crystal; method; remark; result
isolated Zr adatom at the B-type step (triangular microfacet) on Au(111); transition-state theory on r2SCAN+rVV10; "this method missed its lab check on barriers; the prefactor is assumed, and may be tenfold off"; per-path rate constant for adatom hopping on the terrace at 25 °C 2.2e+11 s⁻¹
isolated Hf adatom at the B-type step (triangular microfacet) on Ir(111); transition-state theory on RPBE with r2SCAN+rVV10's prefactor; the same calculation in r2SCAN+rVV10 missed its lab check on barriers; "per-path rate constant for adatom hopping on the terrace at 25 °C 380000 s⁻¹; per-path rate constant for adatom hopping on the terrace at 100 °C 8.6e+06 s⁻¹; per-path rate constant for adatom hopping on the terrace at 250 °C 3e+08 s⁻¹; per-path rate constant for adatom hopping on the terrace at 400 °C 2.1e+09 s⁻¹"